Computed values

Formula	Symmetry	Case	Theory	Remark	Result
SiCl₃I on the mixed nickel/silicon-terminated NiSi (111) surface	-	-	rev-vdW-DF2	this method missed its lab check	adsorption energy (negative values indicate binding) -0.57 eV; reaction energy of formation from gaseous HCl, SiH₄, HI and H₂ -3.57 eV
clean TiN(100)	-	reaction [C4H9S]* + W(CO)6 → [C4H9S]W(CO)5* + CO at a full inhibitor layer of butanethiol (bound by BuSH → C4H9S* + ½ H2; 5.6 per nm²), less one molecule per cell,, lateral cell area: 1.78 nm²	r2SCAN+rVV10	an unconfirmed saddle; the reference layer relaxed to a lower form	transition-state Bader charge of the reacting S atom -0.51 e; transition-state Bader charge of the reacting W atom 1.67 e; transition-state Bader charge of the reacting C atom 1.06 e
C-for-O substitution in a monoclinic HfO₂(010) stack with TiN(001) electrodes on both sides and 7.5 extra O per nm²	-	mixed Hf/Ti site (1 Hf, 1 Ti), 1.0 Å from the electrode's outermost plane at interface 1, 9.4×10¹³ cm⁻²	hybrid DFT (HSE06)	one site in one model; the defect moves or rebonds away from this site; not checked against measurements	ΔE_form (Fermi level of the electrode, bulk graphite and O₂ molecule references) 5.44 eV
bare Mo(110) surface	-	reaction SiMe2(nOct)(NMe2) → C12H28NSi* + H* (by C-H scission; SiMe2(nOct)(NMe2) = (dimethylamino)dimethyl(octyl)silane), lateral cell area: 1.54 nm²	rev-vdW-DF2//r2SCAN+rVV10	not checked against measurements	ΔE, separated reactants → adsorbed products, annealed surface -2.51 eV
gas-phase reaction MoO2(iPr-amd)2 + NH3 → MoO2(NH2)(iPr-amd) + HiPr-amd	-	iPr-amd: N,N'-diisopropylacetamidinato	ωB97M-V//PBE0-D3(BJ)	not checked against measurements	molar enthalpy of reaction, Δ_rH_m, at 298 K 60.3 kJ/mol; G(products) − G(reactants) at 298 K and 1 bar 36 kJ/mol; G(products) − G(reactants) at 500 K and 1 bar 17 kJ/mol; G(products) − G(reactants) at 700 K and 1 bar -1 kJ/mol
α-PbO₂ phase of TiO₂ with 3 silicon in place of titanium per 8 formula units	-	SG P1, 1 SQS cell, unstressed	r2SCAN+rVV10	not checked against measurements; the α-PbO2-type cell's phonons weren't tested	avg. bond distance for Si 1.789 Å; Si-site ECoN 5.5; avg. bond distance for Ti 1.928 Å; Ti-site ECoN 5.6
gas-phase electron-impact dissociative ionization YCl₂I + e⁻ → I⁺ + YCl₂ + 2e⁻	-	-	PBE0-D3(BJ)//ωB97X-D3(BJ)	not checked against measurements; includes a large, rough spin-orbit shift	thermochemical threshold at 0 K 14.20 eV
TiN(001)–amorphous Al₂O₃–TiN(001) junction with O added at an areal density of 5.2 nm⁻²	-	added O atom (bonded to 1 Al at 1.87 Å and 2 Ti at 1.88 to 2.10 Å; 2.1 Å into the amorphous Al2O3 from the electrode's outer plane) at interstitial O (2.1 Å into the amorphous Al2O3 from the electrode's outer plane) in a stack	DFT (r2SCAN)	one small model of the interface; the stack has a lower, rebuilt form; includes a wider rearrangement of the stack; atoms move off their sites	ground-state Bader charge of O -1.40 e; change in the atom's electron count on creating its core hole, for bands within about 1 eV of the Fermi level 0.00
amorphous 1:3:2 indium-gallium-zinc oxide	-	O atom (neighbours Ga at 1.87 Å (which has 4 O), Ga at 1.89 Å (6 O), In at 2.11 Å (5 O); 2.99 Å from the defect) at an O vacancy holding one H (charge -1; as H on metal; the missing O was bonded to 2 Ga and 1 Zn; nearest metals Zn at 1.9 Å, Ga at 2.0 Å, Ga at 2.7 Å, Ga at 3.2 Å and In at 3.4 Å)	LAK ΔSCF on r2SCAN geometries	not checked against measurements; a learned potential made the glass; metals trap two of the electrons, and in HSE06 such forms are almost never as stable as charge +1; without the cell's charged background, about 0.2 eV higher per unit of positive charge	O 1s XPS binding energy shift vs. the mean over O atoms in the defect-free film -0.14 eV
a-SiO₂ with an OH site density of 4.1 sites/nm²	-	reaction C11H19O2* + H* → Hthd at a full inhibitor layer of 2,2,6,6-tetramethyl-3,5-heptanedione (enol) (bound by Hthd + OH* → C11H19O2* + H2O; 1.4 per nm²), lateral cell area: 1.45 nm²	r2SCAN+rVV10	this method missed its lab check on layers' densities and losses; one patch of a glass that a learned potential made; the reference surface relaxed to a lower form; the slab has a lower form	activation energy Ea 2.49 eV; energy change of reaction, with the products still adsorbed 2.35 eV; ΔE_rxn to the separated products 3.46 eV; by-product desorption energy 1.10 eV
amorphous In-Ga-Zn oxide (In:Ga:Zn = 2:1:2)	-	O atom (bonded to 2 Ga and 1 Zn at 1.86 to 1.99 Å), defect-free, quenched sample 1	HSE06 on r2SCAN geometries	such values missed their lab check; a learned potential made the glass; the sign means little, as η is near 1	oxygen-17 quadrupolar coupling C_Q 4.12 MHz
clean (112̄0)-oriented GaN surface	-	reaction Be (adatom) + Ga (top layer) → Be (top layer) + Ga (adatom) (incorporation of an adatom), 1.14 nm² slab cell	RPBE//r2SCAN+rVV10	not checked against measurements	incorporation energy (negative if favorable) -2.02 eV
neutral Sr atom interacting with a neutral W atom in vacuum	-	lowest-energy state found, separate α and β spatial orbitals	scalar-relativistic Hartree-Fock	unlike r2SCAN's	Nα − Nβ at R = 0.35 Å 2; Nα − Nβ at R = 1.5 Å 2; Nα − Nβ at R = 1.6 Å 2; Nα − Nβ at R = 1.8 Å 4; Nα − Nβ at R = 2 Å 6; Nα − Nβ at R = 2.2 Å 6
Si-terminated PtSi(011) with adsorbed cyclo[CCCHCHCH] (axes b < a < c)	-	-	rev-vdW-DF2	-	shortest C–Si bond length between adsorbate and surface 1.83 Å; longest C-C bond length in the adsorbate 1.52 Å; C–H bond distance in the adsorbate 1.09 Å
wurtzite GaN with Y on 33.3% of the cation sites	-	(0001) film at 0% biaxial strain, one quasi-random Ga32Y16N48 cell	HSE06 on r2SCAN+rVV10 geometries	this method missed its lab check	theoretical band gap (counting any defect levels) 3.06 eV
a free-standing (111) film of 5 cation layers cut from polar orthorhombic (Pca21) HfO2	-	polar axis c, with 1 × (F⁻ added on the positive face and O replaced by F on the negative face) per 45 Å² cell	r2SCAN+rVV10	not checked against measurements; the k-mesh can miss a band edge	ionisation energy of the positively polarised face 7.61 eV; ionisation energy at the polarisation's negative face 6.95 eV; electron affinity (positive polarization face) 2.94 eV; Eea (negatively polarised face) 2.29 eV; theoretical band gap (counting any surface states) 4.67 eV
yttrium-doped GaN, hexagonal BN-like polymorph with planarity enforced, 8.33% cation-site doping	-	wz (0001) in-plane lattice, ε∥ = 0%, 1 SQS, Ga₄₄Y₄N₄₈	DFT (r2SCAN)	not checked against measurements	energy referenced to the wurtzite film 499.1 meV per formula unit
antiparallel-stacked SnSe₂ bilayer (interlayer sliding, AbC AcB → AbC BaC)	-	εxx = εyy = +4%, atomic planes listed from the bottom, A/B/C for anions and a/b/c for cations	optB86b-vdW	not checked against measurements; sensitive to the choice of valence shells	binding energy between the layers 22.48 meV/Å²; sliding barrier ΔE 37.36 meV per unit cell; activation energy per unit area for layer sliding 2.718 meV/Å²; maximum interfacial shear stress between the sliding layers 600 MPa
bixbyite In₂O₃	-	oxygen self-interstitial (Oᵢ), charge +2, atom: O with 2 O at 1.44 to 1.46 Å and 1 In at 2.40 Å, part of the defect	PBEsol ΔSCF on r2SCAN geometries	such values missed their lab check; less sure, as charge may have moved towards the hole	O 1s core-level shift relative to the perfect crystal 5.54 eV
non-crystalline Ga-Zn oxide of metal composition Ga:Zn = 5:1	-	13 O atoms (those within 4 Å of the defect) at interstitial H (charge -1; as H on metal; nearest metals Ga at 1.7 Å, Ga at 2.0 Å, Ga at 2.5 Å, Zn at 2.9 Å and Ga at 3.1 Å)	DFT (r2SCAN)	not checked against measurements; a learned potential made the glass; usually not the lowest form at this charge; without the cell's charged background, about 0.2 eV higher per unit of positive charge	average initial-state O 1s core-level binding energy shift relative to the same atoms in the defect-free structure -0.25 eV
Cu3Al	Pmmn	with the a axis shorter than b	RPBE	not checked against measurements	(ρ₀λ)_a, constant mean free path 7.09 ×10⁻¹⁶ Ω m²; (ρ₀λ)_b, constant mean free path 8.38 ×10⁻¹⁶ Ω m²; ρλ along the c axis at constant λ 7.92 ×10⁻¹⁶ Ω m²; direction-averaged ρ₀λ product (constant mean free path approximation) 7.76 ×10⁻¹⁶ Ω m²
gaseous TeOF2	-	name: difluorooxotellurium	B2GP-PLYP-D3(BJ)//ωB97X-D3(BJ)	not checked against measurements	IP_vert 11.66 eV; AIE 11.16 eV; VEA 0.52 eV; negative-ion vertical detachment energy 3.34 eV
dissociative electron ionisation of isolated MnBr(CO)₂ (products: MnBr(CO), CO⁺, 2 e⁻)	-	-	B2GP-PLYP-D3(BJ)//ωB97X-D3(BJ)	not checked against measurements; spin-contaminated	thermochemical threshold at 0 K 14.74 eV
the reaction AlH2(N(CH3)3)* → AlH2* + N(CH3)3* on Al/Ni-terminated NiAl(110)	-	-	rev-vdW-DF2	this method puts whole depositions too far uphill	ΔEr (each adsorbed species calculated separately) 0.13 eV
clean (001)-oriented C54 TiSi₂ surface	-	I atom (bonded to Hf, and to Ti of the surface; one of 4 alike) of intact adsorbed HfI4, adsorbate coverage of 0.64 per nm²	r2SCAN+rVV10	the thin slab distorts; the surface is metastable, as it has a lower form	I-Hf bond distance 3.06 Å; bond length between adsorbate I and surface Ti 2.94 Å; height relative to the topmost heavy atom of the surface before adsorption 2.8 Å
wurtzite GaN	P63mc	B on Ga's site next to interstitial N, in its lowest form at each charge	DFT (r2SCAN)	not checked against measurements	minimum principal component of the elastic dipole tensor, charge state -1, Fermi level at the valence band maximum (positive for expansion) -8.1 eV; intermediate principal component of the defect elastic dipole in charge state -1, Fermi energy at the valence-band maximum, positive for a defect that expands the host -7.8 eV; highest elastic dipole principal value for the defect with charge -1, Fermi level at the top of the valence band (expansion positive) 12.5 eV
the aqueous oxidation of the Si-Si bond of Si(OH)2-Si on an edge of a ten-atom cage cut from silicon and capped with H, as on a (100) face (a cluster model of silicon) by HO2⁻	-	3 further explicit waters, etchant at 1 mol/L, multistep oxidation	ωB97M-V/SMD//B3LYP-D4	this method missed its lab check	activation free energy at 25 °C (largest rise from the reactants or any earlier minimum) 32.8 kJ/mol; log₁₀(k_TST/s⁻¹) per bond (25 °C, [etchant] = 1 M) 7.0
Hf₀.₅Zr₀.₅O₂ (polar orthorhombic Pca2₁) doped with Ca on 6.25% of the cation sublattice and charge-balanced by vacancies on 3.12% of O sites	-	film orientation (001), biaxial strain 0%, alloy model: one Hf₁₅Zr₁₅Ca₂O₆₂ SQS, domain state: single, tensor axes: 1 = long axis, 3 = P direction from the fluorite reference	DFT (PBEsol)	not checked against measurements	elastic tensor component C44 79 GPa; elastic tensor component C55 72 GPa; elastic tensor component C66 103 GPa
Al substituting for Ru at the coincidence interface of RuAl(110) with Ti-terminated TiN(111)	-	Γ = 1/1.64 nm⁻² (antisite atoms), 13:21 surface-cell registry, azimuthal rotation 11.3°, TiN strained 1.7% and -1.2%	DFT (r2SCAN)	not checked against measurements; an idealized interface, with no sites tried inside the TiN; the conductor would break within itself first	E_seg^FS, antisite from bulk RuAl to the RuAl fracture surface (negative = binding) -1.12 eV
peroxide defect (q = +2) formed by hole self-trapping in amorphous In-Ga oxide with In:Ga = 1:2	-	on atoms within a few Å of an O site at the top of the valence band, originally bonded to Ga at 1.81 Å, Ga at 1.86 Å	DFT (r2SCAN)	a learned potential made the glass; not checked against measurements, and a related check on crystals missed; one site in one model	(2+/0) CTL below the CBM 1.68 eV; (2+/0) CTL above the VBM 0.06 eV
five-coordinate site of GaF₃(011̄2)	-	reaction Ga(CH3)* + F* + Al(CH3)3(g) → Ga(CH3)2* + AlF(CH3)2(g) at a top Ga atom (originally bonded to 5 F), lateral cell area of 2.01 nm²	ωB97M-V//r2SCAN+rVV10	not checked against measurements; a state may be metastable	reaction energy of the ligand uptake step -0.22 eV
InGaZnO₄ in the amorphous phase	-	O atom (bonded to 3 In and 1 Ga; 2.80 Å from the defect) at interstitial H (charge -1; as H on metal; nearest metals In at 1.7 Å, Ga at 1.9 Å, Ga at 2.9 Å, In at 3.4 Å and In at 3.5 Å)	DFT (r2SCAN)	such values missed their lab check; a learned potential made the glass; usually not the lowest form at this charge	oxygen-17 quadrupolar coupling C_Q -2.79 MHz; EFG asymmetry parameter η 0.51